PBE0-D3(BJ) predicts that the gas-phase reaction MgCl(NH2) → MgCl + NH2 has a d_reactant(Mg-N), leaving ligand of 1.874 Å, a total Mayer-Wiberg bond order to the leaving ligand of 0.44, a relaxed stretching force constant of the bond being broken of 288 N/m, a Bader fragment charge of the leaving ligand before dissociation of -0.84 e and an unrelaxed electronic dissociation energy of 338 kJ mol⁻¹.